First-principles data

At the DFT-r2SCAN level, the V$_{3}$C$_{2}$(0001) surface (space group R-3c) (C-terminated, with 3 V beneath) shows an outer atoms move out from slab middle (C) of -0.16 Å. According to DFT-r2SCAN, the IrCuZn$_{2}$(100) surface (space group P4/mmm) (IrZn-terminated, with CuZn beneath) has a work function of 4.96 eV.